DFT results

Within HISS, a neutral Cl vacancy in K4MnCl6 in Im-3m (44-atom cell) is found to have a calculated maximum bandgap in the neighbourhood of the Fermi energy of 3.752 eV, a calculated HOMO-LUMO energy gap ΔEHL of 1.058 eV, a net spin magnetic moment per cell of 19 μ_B and a largest local spin magnetic moment μ_spin of 4.652 μ_B.
Within N12, cubic MgCo6GaC2 in Fm-3m is found to have a density of states within about 0.4 eV of the Fermi energy of 0.870 states/eV per atom, a spin polarization ratio near the Fermi energy of -13.23 % and a largest local spin magnetic moment μ_spin of 0.204 μ_B.
rhombohedral Zn4Si3GeO12 in R3 was studied in MACE-MPA-0 (machine-learned potential), where its K0 equals 211 GPa.
orthorhombic CdZn2STe2 in Imm2 was studied in hybrid DFT (HSE06), where its calculated maximum bandgap in the neighbourhood of the Fermi energy equals 1.593 eV and its calculated HOMO-LUMO energy gap ΔEHL equals 1.593 eV.